Simulation summary

formula & symmetry & method & result \\
\hline
TlYTe₂ & R3̄m & r2SCAN+rVV10 & theoretical band gap 0.80 eV \\
LaRhAs & I4₁md & DFT-PBE & ΔEf -1.14 eV/atom \\
Sc2CO & I41/amd & HSE06+D3 & ΔEf -2.17 eV/atom \\
LaInI & R-3m & DFT (r2SCAN) & density 5.54 g/cm³; energy above the convex hull of competing phases -49 meV/atom; cohesive energy of the solid 3.75 eV/atom \\